r2SCAN+U predicts that FeLa₂TlO₆ (P2₁/c, #14) has a mean Bader basin volume (La) of 18.1 Å³, a mean Bader basin volume (Fe) of 7.6 Å³, a mean Bader basin volume (Tl) of 14.9 Å³ and a mean Bader basin volume (O) of 13.1 Å³.
r²SCAN gives ordered RhGa₀.₅Al₀.₅ (P4/mmm, #123) a mean Bader basin volume (Rh) of 18.8 Å³, a mean Bader basin volume (Ga) of 10.8 Å³ and a mean Bader basin volume (Al) of 5.0 Å³.
r²SCAN predicts that PdSr₈Ge₂ (C2/m, #12) has a mean Bader basin volume (Sr) of 28.4 Å³, a mean Bader basin volume (Pd) of 66.1 Å³ and a mean Bader basin volume (Ge) of 55.8 Å³.
r²SCAN predicts that Al₅Ir₃La₂ (Ibam, #72) has a mean Bader basin volume (La) of 21.0 Å³, a mean Bader basin volume (Ir) of 34.0 Å³ and a mean Bader basin volume (Al) of 9.4 Å³.
r2SCAN+rVV10 predicts that C₄H₈Cl₂GeO₂ (C2/c, #15) has a mean Bader basin volume (Ge) of 19.2 Å³, a mean Bader basin volume (H) of 6.4 Å³, a mean Bader basin volume (C) of 7.4 Å³, a mean Bader basin volume (O) of 12.2 Å³ and a mean Bader basin volume (Cl) of 31.2 Å³.
r²SCAN gives CuRhHf₂ (P4/mmm, #123) a mean Bader basin volume (Hf) of 14.2 Å³, a mean Bader basin volume (Rh) of 21.6 Å³ and a mean Bader basin volume (Cu) of 17.9 Å³.
r2SCAN+rVV10 predicts that InSiTe₃ (P3̄1m, #162) has a mean Bader basin volume (In) of 20.1 Å³, a mean Bader basin volume (Si) of 16.1 Å³ and a mean Bader basin volume (Te) of 40.1 Å³.
r²SCAN predicts that Ca5Al2 (R-3m) has a mean Bader basin volume (Ca) of 18.6 Å³ and a mean Bader basin volume (Al) of 66.0 Å³.
r²SCAN gives Al₅Rh₄Ni (P4/mmm, #123) a mean Bader basin volume (Ni) of 17.3 Å³, a mean Bader basin volume (Rh) of 21.5 Å³ and a mean Bader basin volume (Al) of 5.2 Å³.
r²SCAN predicts that CrRu3P2 (Pmc21) has a mean Bader basin volume (Cr) of 10.2 Å³, a mean Bader basin volume (Ru) of 14.4 Å³ and a mean Bader basin volume (P) of 12.9 Å³.
r2SCAN+rVV10 gives C₇H₁₃IO₅ (C2, #5) a mean Bader basin volume (C) of 8.0 Å³, a mean Bader basin volume (H) of 4.6 Å³, a mean Bader basin volume (O) of 15.8 Å³ and a mean Bader basin volume (I) of 48.0 Å³.
r2SCAN+rVV10 gives NpSc₂Tl₂S₆ (C2/m, #12) a mean Bader basin volume (Tl) of 30.6 Å³, a mean Bader basin volume (Sc) of 10.2 Å³, a mean Bader basin volume (Np) of 18.7 Å³ and a mean Bader basin volume (S) of 29.4 Å³.
r2SCAN+rVV10 predicts that UBa₂CsS₅ (Immm, #71) has a mean Bader basin volume (Cs) of 40.4 Å³, a mean Bader basin volume (Ba) of 28.5 Å³, a mean Bader basin volume (U) of 17.9 Å³ and a mean Bader basin volume (S) of 34.6 Å³.
r2SCAN+rVV10 gives H₁₀B₂N₂ (Pc, #7) a mean Bader basin volume (N) of 13.5 Å³, a mean Bader basin volume (H) of 6.8 Å³ and a mean Bader basin volume (B) of 2.7 Å³.
r2SCAN+rVV10 predicts that ordered Cs₀.₅Li₀.₅ZnBr₃ (C2/c, #15) has a mean Bader basin volume (Cs) of 39.4 Å³, a mean Bader basin volume (Li) of 4.0 Å³, a mean Bader basin volume (Zn) of 13.9 Å³ and a mean Bader basin volume (Br) of 40.7 Å³.
r²SCAN gives Ta₂Zn₂O₇ (C2/c, #15) a mean Bader basin volume (Zn) of 10.0 Å³, a mean Bader basin volume (Ta) of 10.6 Å³ and a mean Bader basin volume (O) of 15.3 Å³.
r2SCAN+U+rVV10 gives C₇H₁₄MnO₁₂ (P1̄, #2) a mean Bader basin volume (Mn) of 10.0 Å³, a mean Bader basin volume (H) of 2.3 Å³, a mean Bader basin volume (C) of 7.7 Å³ and a mean Bader basin volume (O) of 16.9 Å³.
r²SCAN predicts that La2MnPt3Ge4 (P-4m2) has a mean Bader basin volume (La) of 21.3 Å³, a mean Bader basin volume (Mn) of 14.0 Å³, a mean Bader basin volume (Pt) of 23.6 Å³ and a mean Bader basin volume (Ge) of 17.1 Å³.
r²SCAN gives MnCr₂V₂ (Cmcm, #63) a mean Bader basin volume (V) of 11.5 Å³, a mean Bader basin volume (Cr) of 13.5 Å³ and a mean Bader basin volume (Mn) of 14.6 Å³.
r²SCAN gives CrW₅V₂ (Pbam, #55) a mean Bader basin volume (V) of 10.3 Å³, a mean Bader basin volume (W) of 17.0 Å³ and a mean Bader basin volume (Cr) of 12.3 Å³.
r²SCAN predicts that RhYBN (P4/nmm, #129) has a mean Bader basin volume (Y) of 13.5 Å³, a mean Bader basin volume (Rh) of 16.0 Å³, a mean Bader basin volume (B) of 5.5 Å³ and a mean Bader basin volume (N) of 15.7 Å³.
r²SCAN predicts that RuY₃Sr (P6₃/mmc, #194) has a mean Bader basin volume (Sr) of 26.3 Å³, a mean Bader basin volume (Y) of 32.7 Å³ and a mean Bader basin volume (Ru) of 39.6 Å³.
r²SCAN predicts that BiGaPd₆Ba₂ (C2/m, #12) has a mean Bader basin volume (Ba) of 27.4 Å³, a mean Bader basin volume (Pd) of 22.7 Å³, a mean Bader basin volume (Ga) of 15.8 Å³ and a mean Bader basin volume (Bi) of 28.8 Å³.
r²SCAN gives CrSc₆O₁₂ (R3̄, #148) a mean Bader basin volume (Sc) of 8.4 Å³, a mean Bader basin volume (Cr) of 6.0 Å³ and a mean Bader basin volume (O) of 12.6 Å³.